Task: estimate the GGA-PBEsol result for the (100) facet of CoCuSi₂ in Pmn2₁ (6.8 Å thick).
Answer: mean nearest-neighbour distance 2.250 Å, film thickness (nucleus to nucleus) 5.101 Å and minimum distance between any two atoms 2.207 Å

Task: estimate the SCAN result for Nb on the Mo site (Nb_Mo) in a sheet of MoSe₂ (with 14.3% niobium) (remark: doubtful: the moment doesn't fit the electron count, so bands are partly filled on this k-mesh).
Answer: net μ_spin per cell 0.556 μB and largest local magnetic moment (spin contribution) 0.088 μB

Task: estimate the PET-OMat-S (machine-learned potential) result for HfMoN₂ in P6̄m2.
Answer: C44 118.8 GPa and ν_VRH 0.310

Q: What does GGA-PBE give for a neutral As vacancy in In2PAs in R3m (under +3% of biaxial strain in the (0001) plane ({111} on the underlying cubic axes), 28-atom cell, from the pure elements) (remark: doubtful)?
A: The defect formation energy is 2.55 eV.

Q: What does GGA-PBEsol give for the (110) surface of TaW3 in Fm-3m (9.0 Å film)?
A: The DOS near E_F (about ±0.2 eV) is 0.728 states/eV per atom.

Q: What does LAK give for TaV₂Co₆Ni₃ in R3̄m (remark: doubtful)?
A: The DOS near E_F (about ±0.4 eV) is 0.576 states/eV per atom, the spin polarisation in the vicinity of the Fermi level is -39.42 % and the largest local magnetic moment (spin contribution) is 1.393 μB.

Q: What does HSE06@PBE give for the (11-20) surface of ferroelectric LiNbO3 in R3c (5.2 Å film)?
A: The theoretical E_g (direct) is 5.466 eV.
As measured, bulk LiNbO3 (R3c) has a smallest direct gap of 4.3 eV (single crystal, 298 K, direct transition).

Task: estimate the PET-OMat-S (machine-learned potential) result for Ir₃NiPt₂Cu₃ in P31m.
Answer: transverse acoustic velocity v_T in polycrystalline form 2.381 km s⁻¹ and elastic Debye temperature θ_D 331.9 K

Q: What does r²SCAN give for a neutral Si vacancy (site 3 of 3) in SnSi5Ge6 in Pmm2 (24-atom cell, from the pure elements) (remark: doubtful: it includes the strain energy of another functional's geometry)?
A: The defect formation energy is 2.95 eV.

Q: What does GGA-PBE give for the (001) surface of NaSi2 in P4132 (4.8 Å film)?
A: The WF is 3.53 eV.

Q: What does revPBE give for Na₂TaNbO₆ in P4/mmm?
A: The V/N is 12.8 Å³ per atom.

Task: estimate the GGA-PBEsol result for the (010) facet of VMoGe₄ in P2₁/m (5.2 Å thick).
Answer: WF 4.62 eV

Task: estimate the GGA-PBEsol result for a neutral O-site vacancy (V_O) in ReO3-type WO₃ (32-atom host supercell) (remark: doubtful: the moment doesn't fit the electron count, so bands are partly filled on this k-mesh).
Answer: net μ_spin per cell 0.659 μB and largest local magnetic moment (spin contribution) 0.129 μB

Task: estimate the r²SCAN result for Pb₅Se₄Te in C2/m (remark: doubtful: it includes the strain energy of another functional's geometry).
Answer: formation energy from the elements -0.65 eV/atom

Q: What does GGA-PBEsol give for the (010) surface of HfTiN in Cmmm (11.2 Å film)?
A: The mean nearest-neighbour distance is 2.114 Å, the film thickness (nucleus to nucleus) is 10.33 Å and the minimum distance between any two atoms is 2.068 Å.

Task: estimate the r²SCAN result for W on the Ta site (W_Ta) in AlTaO₄ in Cmmm (substitution level 1/4).
Answer: net μ_spin per cell 1 μB and largest local magnetic moment (spin contribution) 0.695 μB

Task: estimate the r2SCAN+D4 result for BiTeI in P6₃mc.
Answer: V/N 39.0 Å³ per atom

Task: estimate the HSE06 result for HfTiO₄ in P2/c.
Answer: theoretical band gap 4.43 eV
Experimentally, HfTiO4 (orthorhombic, Pbcn) has an optical gap of 3.42 eV (film, as deposited, indirect allowed transition, XPS Hf:Ti 0.48:0.52, optical absorption).

Task: estimate the LDA result for the (001) facet of TaNb₂C₃ in I4/mmm (13.4 Å thick).
Answer: DOS near E_F (about ±0.2 eV) 0.320 states/eV per atom

Task: estimate the r²SCAN result for the (010) facet of TaNb₂WO₈ in Cmm2 (7.0 Å thick).
Answer: WF 4.97 eV

Q: What does GGA-PBE give for the (11-20) surface of AlBN2 in P3m1 (5.7 Å film)?
A: The surface formation energy is 0.50 J/m².

Q: What does LDA give for the (101̄0) facet of wurtzite CdO (12.4 Å thick)?
A: The surface formation energy is 0.96 J/m².
When CdO (Fm-3m) is measured, the mean surface energy is 0.5 J/m² (rough surface enthalpy from heat of dissolution of powder, heat of solution calorimetry).

Task: estimate the GGA-PBE result for Li substituting for Ge (site 1 of 3) in SnGe3C4 in Pm (1 in 12).
Answer: a-axis length 5.747 Å, length of lattice vector b 3.344 Å, unit-cell edge length c 6.071 Å, ⟨d⟩ from the doped site to its 3 NNs 2.180 Å and change in cell volume per atom 0.729 %

Task: estimate the LDA result for a neutral Ag-site vacancy (V_Ag) in MgAg₂ in Cmcm (supercell of 36 atoms, under magnesium-rich conditions) (remark: doubtful: it includes the strain energy of another functional's geometry).
Answer: defect formation energy 0.72 eV